DFT results

vdW-DF-cx run on orthorhombic Hg3MgSTe3 [Amm2, no. 38] finished: formation energy = -0.4 eV/atom
r²SCAN run on Na2TaNbO6 [Imm2] finished: formation energy = -2.8 eV/atom